With DFT-r2SCAN, we obtain for orthorhombic Sc3Zn9Ga2 [No. 71] an average QTAIM charge of Sc of 1.54 e, an average QTAIM charge of Zn of -0.43 e and an average QTAIM charge of Ga of -0.39 e.

With DFT-r2SCAN, we obtain for orthorhombic MgB [No. 69] an average QTAIM charge of Mg of 1.07 e and an average QTAIM charge of B of -1.07 e.

Calculations on tetragonal MnPd3Cu4 [No. 139] with DFT-r2SCAN yield an average QTAIM charge of Mn of 0.83 e, an average QTAIM charge of Pd of -0.38 e and an average QTAIM charge of Cu of 0.08 e.

Calculations on monoclinic Co3Se2S2 [No. 12] with DFT-r2SCAN yield an average QTAIM charge of Co of 0.73 e, an average QTAIM charge of Se of -0.51 e and an average QTAIM charge of S of -0.59 e.

With DFT-r2SCAN, we obtain for tetragonal SrCu2Zn9 [No. 141] an average QTAIM charge of Sr of 1.35 e, an average QTAIM charge of Cu of -0.37 e and an average QTAIM charge of Zn of -0.07 e.

Calculations on Li4CuTeO6 [C2] with r2SCAN+U yield an average QTAIM charge of Li of 0.90 e, an average QTAIM charge of Cu of 1.19 e, an average QTAIM charge of Te of 3.39 e and an average QTAIM charge of O of -1.37 e.

Calculations on orthorhombic CoPSe [No. 29] with DFT-r2SCAN yield an average QTAIM charge of Co of 0.38 e, an average QTAIM charge of P of -0.02 e and an average QTAIM charge of Se of -0.35 e.

Calculations on orthorhombic SrMnF4 [No. 36] with r2SCAN+U yield an average QTAIM charge of Sr of 1.74 e, an average QTAIM charge of Mn of 1.64 e and an average QTAIM charge of F of -0.85 e.

Calculations on orthorhombic BaCuSn2 [No. 65] with DFT-r2SCAN yield an average QTAIM charge of Ba of 1.24 e, an average QTAIM charge of Cu of -0.27 e and an average QTAIM charge of Sn of -0.48 e.

Calculations on cubic CdPd3O4 [No. 223] with DFT-r2SCAN yield an average QTAIM charge of Cd of 1.34 e, an average QTAIM charge of Pd of 0.86 e and an average QTAIM charge of O of -0.98 e.

With DFT-r2SCAN, we obtain for Ti2TaRh3 [P4/mmm] an average QTAIM charge of Ti of 1.44 e, an average QTAIM charge of Ta of 1.06 e and an average QTAIM charge of Rh of -1.32 e.

Calculations on trigonal ordered Sr0.5Ca0.5ZnGe [No. 164] with DFT-r2SCAN yield an average QTAIM charge of Sr of 1.39 e, an average QTAIM charge of Ca of 1.42 e, an average QTAIM charge of Zn of -0.12 e and an average QTAIM charge of Ge of -1.29 e.

With DFT-r2SCAN, we obtain for HfNiPtIn [F-43m] an average QTAIM charge of Hf of 1.74 e, an average QTAIM charge of Ni of -0.55 e, an average QTAIM charge of Pt of -1.62 e and an average QTAIM charge of In of 0.43 e.

Calculations on monoclinic Ag8In2Ga [No. 12] with DFT-r2SCAN yield an average QTAIM charge of Ag of -0.12 e, an average QTAIM charge of In of 0.36 e and an average QTAIM charge of Ga of 0.24 e.

Calculations on C8H7BrO4 [P21/c] with r2SCAN+rVV10 yield an average QTAIM charge of C of 0.51 e, an average QTAIM charge of H of 0.08 e, an average QTAIM charge of O of -1.18 e and an average QTAIM charge of Br of 0.05 e.

Calculations on CsEuMgTe3 [Cmcm] with r2SCAN+rVV10 yield an average QTAIM charge of Cs of 0.79 e, an average QTAIM charge of Eu of 1.54 e, an average QTAIM charge of Mg of 1.59 e and an average QTAIM charge of Te of -1.31 e.

Calculations on trigonal CaYZn2Al2 [No. 164] with DFT-r2SCAN yield an average QTAIM charge of Ca of 1.38 e, an average QTAIM charge of Y of 1.50 e, an average QTAIM charge of Zn of -1.36 e and an average QTAIM charge of Al of -0.08 e.

Calculations on hexagonal NbV2 [No. 194] with DFT-r2SCAN yield an average QTAIM charge of Nb of 0.39 e and an average QTAIM charge of V of -0.19 e.

With DFT-r2SCAN, we obtain for orthorhombic HfZrCo2Zn [No. 44] an average QTAIM charge of Hf of 1.39 e, an average QTAIM charge of Zr of 1.41 e, an average QTAIM charge of Co of -1.21 e and an average QTAIM charge of Zn of -0.39 e.

Calculations on K2PdVSe4 [Fddd] with r2SCAN+rVV10 yield an average QTAIM charge of K of 0.83 e, an average QTAIM charge of Pd of -0.05 e, an average QTAIM charge of V of 1.38 e and an average QTAIM charge of Se of -0.75 e.

Calculations on Zr13Fe2 [P-1] with DFT-r2SCAN yield an average QTAIM charge of Zr of 0.30 e and an average QTAIM charge of Fe of -1.97 e.

Calculations on orthorhombic YbCoGe2 [No. 63] with DFT-r2SCAN yield an average QTAIM charge of Yb of 1.46 e, an average QTAIM charge of Co of -0.50 e and an average QTAIM charge of Ge of -0.48 e.

Calculations on rhombohedral LiGeF3 [No. 148] with r2SCAN+rVV10 yield an average QTAIM charge of Li of 0.92 e, an average QTAIM charge of Ge of 1.47 e and an average QTAIM charge of F of -0.80 e.

Calculations on MgNi2In4 [R-3m] with DFT-r2SCAN yield an average QTAIM charge of Mg of 1.45 e, an average QTAIM charge of Ni of -0.83 e and an average QTAIM charge of In of 0.05 e.

With DFT-r2SCAN, we obtain for monoclinic TlBaSrCa2Cu3O9 [No. 6] an average QTAIM charge of Tl of 1.38 e, an average QTAIM charge of Ba of 1.56 e, an average QTAIM charge of Sr of 1.61 e, an average QTAIM charge of Ca of 1.58 e, an average QTAIM charge of Cu of 1.11 e and an average QTAIM charge of O of -1.23 e.

With DFT-r2SCAN, we obtain for tetragonal ScMnRh6 [No. 123] an average QTAIM charge of Sc of 1.60 e, an average QTAIM charge of Mn of 0.93 e and an average QTAIM charge of Rh of -0.42 e.

With DFT-r2SCAN, we obtain for tetragonal Hf3Fe2 [No. 123] an average QTAIM charge of Hf of 0.87 e and an average QTAIM charge of Fe of -1.31 e.

Calculations on tetragonal PbTiO4 [No. 109] with DFT-r2SCAN yield an average QTAIM charge of Pb of 2.22 e, an average QTAIM charge of Ti of 2.39 e and an average QTAIM charge of O of -1.15 e.

Calculations on tetragonal HgInCl [No. 139] with r2SCAN+rVV10 yield an average QTAIM charge of Hg of -0.05 e, an average QTAIM charge of In of 0.78 e and an average QTAIM charge of Cl of -0.74 e.

With DFT-r2SCAN, we obtain for monoclinic Y2Ru2Sn [No. 15] an average QTAIM charge of Y of 1.61 e, an average QTAIM charge of Ru of -1.38 e and an average QTAIM charge of Sn of -0.46 e.

Calculations on tetragonal TaW8 [No. 139] with DFT-r2SCAN yield an average QTAIM charge of Ta of 0.80 e and an average QTAIM charge of W of -0.10 e.

Calculations on AgNiCoF6 [C2/c] with r2SCAN+U yield an average QTAIM charge of Ag of 0.92 e, an average QTAIM charge of Ni of 1.49 e, an average QTAIM charge of Co of 1.93 e and an average QTAIM charge of F of -0.72 e.